DFT results

| Crystal | Functional | Valence band offset Ev(Si3N4) − Ev(MnO2) [eV] | Conduction band offset Ec(Si3N4) − Ec(MnO2) [eV] |
|---|---|---|---|
| hexagonal Si3N4(11-20) on a MnO2(100) substrate | r²SCAN+rVV10 with HSE06 band edges | 0.990 | 5.01 |